wurtzite OZn, Si–vacancy defect pair (Si(Zn)–V(Zn)), charge 0, C1 symmetry, local vibrational mode: the 3rd highest of 5 found about its light atoms
functional: PBEsol at r²SCAN's lattice
remark: its lab check passed, but had no case like this; further local modes may be missing
harmonic wavenumber: 779 cm-1

Ru(0001), with a quarter layer of O in hcp hollows (2×2), band of the antisymmetric Ti-N stretch of N bonded to two C and Ti (mixed with the rock of CH3 bonded to N; one mode per cell) at the reacting site after the step Ti(NMe2)4 → Ti(NMe2)3* + NMe2*, 1.0 nm² cell
functional: r²SCAN+rVV10
remark: such values missed their lab check in r2SCAN+rVV10; the product may have lower forms
harmonic wavenumber: 565 cm-1
harmonic wavenumber with D in place of H: 511 cm-1

OH-terminated α-cristobalite SiO2(101) with 4.9 single Si-OH groups per nm², band of the torsion of OH bonded to Hf (one mode per cell) at the reacting site after the step O-Hf(OMe)3* + H2O → O-Hf(OH)(OMe)2* + MeOH (earlier: Hf(OMe)4 monomer binds at O-H and loses OMe as MeOH), 1.6 nm² per periodic cell
functional: rev-vdW-DF2
remark: such values missed their lab check in r2SCAN+rVV10; the product may have lower forms; less sure, as it couples to atoms that were held
harmonic wavenumber: 430 cm-1

bare Mo(110), band of the antisymmetric deformation of CH3 bonded to N (2 modes per cell) at the reacting site after the step NMe2* → NMe* + CH3* (earlier: NMe2 is adsorbed alone), 1.1 nm² cell
functional: rev-vdW-DF2
remark: such values missed their lab check in r2SCAN+rVV10; the product may have lower forms
harmonic wavenumber (intensity-weighted mean): 1419 cm-1

AlN(10-10) with all Al on-top sites singly occupied by NH2 and all N on-top sites by H, band of the rock of NH2 bonded to Al (6 modes per cell) at the reacting site before the step N-H* + HfCl4 → N-HfCl3* + HCl, 0.9 nm² per periodic cell
functional: PBEsol
harmonic wavenumber (intensity-weighted mean): 730 cm-1

4H-CSi, P–Ti defect pair (P(Si)–Ti(Si)), 4H polytype, charge 0, C1 symmetry, local vibrational mode: the only one, mostly of atoms other than the defect's P, in a phonon gap
functional: PBEsol at r²SCAN's lattice
remark: its lab check passed, but had no case like this
harmonic wavenumber: 664 cm-1

clean (-111) facet of m-ZrO2, band of the symmetric Hf-O stretch of O bonded to Hf and two Zr (mixed with the skeletal bend at Zr bonded to seven O; one mode per cell) at the reacting site after the step HfCl3* → HfCl2* + Cl* (earlier: HfCl4 dissociates at its bond to Cl), 1.3 nm² per periodic cell
functional: PBEsol
remark: such values missed their lab check in r2SCAN+rVV10; the product may have lower forms
harmonic wavenumber: 646 cm-1

cubic SeZn, Li–vacancy defect pair (Li(Zn)–V(Zn)), charge -1, Cs symmetry, local vibrational mode: the highest of 2
functional: PBEsol at r²SCAN's lattice
harmonic wavenumber (64-site cell, one k-point): 402 cm-1